Computed values

r2SCAN+SOC predicts that vanadium at the Nb position in L12 NbRu3 (1 in 8) (remark: doubtful: it includes the strain energy of another functional's geometry) has a substitution energy of 0.29 eV. MS0 gives K2SBr5Cl (space group I4mm, No. 107) a mean electron mass of 0.39 electron masses. r2SCAN+rVV10 predicts that In substituting for Ti in W2TiMoTe8 (space group Pmm2) (1 in 4) has a lattice constant a of 3.582 Å, a lattice constant b of 14.12 Å, a lattice constant c of 6.265 Å, a mean distance from the doped site to its 6 nearest neighbours of 2.932 Å and a change in volume per atom of 1.370 %. r²SCAN predicts that the (110) facet of HgZnSe2 (space group I-42d, No. 122) (10.4 Å film) has an ionization potential of 5.74 eV. r²SCAN gives a neutral missing Ag atom (14-fold site) in Mg4Au2Ag3 (space group P-3m1, No. 164) (36-atom cell, from the pure elements) a defect formation energy of 0.53 eV. PBEsol+SOC predicts that Al at the Ga position (12-fold site) in UIrGa5 (space group P4/mmm, No. 123) (1 in 20) (remark: doubtful: it includes the strain energy of another functional's geometry) has a substitution energy of 0.09 eV. PBEsol predicts that SrMgCu2Ga2 (space group P-3m1) has a bulk modulus of 63 GPa. BLYP predicts that the (100) surface of PdIn2 (space group I4/mcm) (9.8 Å film) (remark: doubtful: it includes the strain energy of another functional's geometry) has a surface energy of 0.31 J/m². HSE06 gives Cd at the Zn position in Zr5ZnSb3 (space group P63/mcm, No. 193) (1 in 4) a density of states within about 0.4 eV of the Fermi level of 0.383 states/eV per atom. PET-MAD-S 1.6 (machine-learned potential) predicts that Ca2Pt2Sn (space group Immm) has a volume of 22.7 Å³ per atom. LDA predicts that MgHgTe2 (space group Pmn21, No. 31) (remark: doubtful: it includes the strain energy of another functional's geometry) has an energy of formation of -0.48 eV per atom. PBEsol gives In2Al3P4Sb (space group Cm, No. 8) a bulk modulus of 71 GPa. MS1 gives Ta at the Hf position in Y2HfN3 (space group P-3m1, No. 164) (1 in 4) a density of states within about 0.4 eV of the Fermi level of 0.215 states/eV per atom. PBEsol gives IrRh4Al5 (space group P4/mmm) a density of states within about 0.4 eV of the Fermi level of 0.317 states/eV per atom. rVV10 gives a neutral Mg antisite on the Cd site in MgCd2SnO4 (space group Amm2, No. 38) (32-atom cell) (remark: doubtful: a label or description may not fit the structure that was computed) a theoretical widest gap near the Fermi level of 0.864 eV. rVV10 predicts that Ta at the Zr position (next to 4 S and 2 Se) in ZrSSe (space group Pm, No. 6) (1 in 8) has a substitution energy of 2.04 eV. PBEsol predicts that Ag substituting for Si in Lu2Si2O7 (space group C2/m) (1 in 6) has a net spin moment of the cell of 1 μB and a largest spin moment on one atom of 0.385 μB. HSE06 gives ScAuSnS4 (space group Imma, No. 74) an energy of formation of -0.93 eV per atom. TPSS predicts that CuMn2Sn2 (space group Pmma, No. 51) (remark: doubtful: it includes the strain energy of another functional's geometry) has an energy of formation of 0.02 eV per atom. r²SCAN gives Al5As4P (space group I-4, No. 82) a volume of 22.4 Å³ per atom. LDA predicts that a nanosheet of HfSeTe (space group C2/m, No. 12) (3 layers) has a work function of 5.14 eV. HSE06 gives Co at the Ni position (next to 1 Ti and 7 Zn) in TiNi3Zn2 (space group P-3m1, No. 164) (16.7% Co) a density of states within about 0.4 eV of the Fermi level of 0.533 states/eV per atom. PBEsol predicts that Cu at the Co position in inverse Heusler Mn2CoGe (space group F-43m, No. 216) (1 in 8) (remark: doubtful) has a lattice constant a of 5.663 Å, a mean distance from the doped site to its 8 nearest neighbours of 2.465 Å and a change in volume per atom of 0.819 %. LDA gives the (100) facet of K2PtH4 (space group P42/mnm, No. 136) (13.9 Å film) (remark: doubtful: it includes the strain energy of another functional's geometry) a surface energy of 0.27 J/m². HSE06 predicts that beta-Ga2O3 (space group C2/m) has a theoretical widest gap near the Fermi level of 4.200 eV and a theoretical gap between filled and empty levels of 4.200 eV. As measured, Ga2O3 (C2/m) has a band gap of 4.9 eV (direct). r2SCAN+D3(BJ) gives Ga2Se5 (space group C2/m, No. 12) a theoretical smallest direct gap of 1.768 eV. HSE06 predicts that the (0001) facet of Rh2Pd3 (space group R-3m, No. 166) (11.1 Å film) (remark: doubtful: it includes the strain energy of another functional's geometry) has a surface energy of 2.67 J/m². r²SCAN gives Sn2Ge5Si (space group Pm, No. 6) a density of states within about 0.4 eV of the Fermi level of 0.046 states/eV per atom. PBEsol predicts that USbBi (space group P4/nmm, No. 129) has a volume of 27.2 Å³ per atom. HSE06 gives a neutral interstitial Li atom in Sc3Ga3Al2N8 (space group P-4, No. 81) (32-atom cell, from the pure elements) (remark: doubtful: it includes the strain energy of another functional's geometry) a defect formation energy of 1.68 eV. PET-OMAD-S (machine-learned potential) predicts that Sn substituting for Pb (site 1 of 8) in Pb8S3Se3Te2 (space group Pm) (1 in 16) has a substitution energy of 0.20 eV. HISS gives HfTi4W (space group Cmmm, No. 65) a volume of 17.9 Å³ per atom.